Calculated properties

We ran LDA on a neutral H interstitial in MgIn4Ga4 in I4/mmm (27-atom cell, from the pure elements) (remark: doubtful: it includes the strain energy of another functional's geometry) and found that its defect formation energy is 0.87 eV.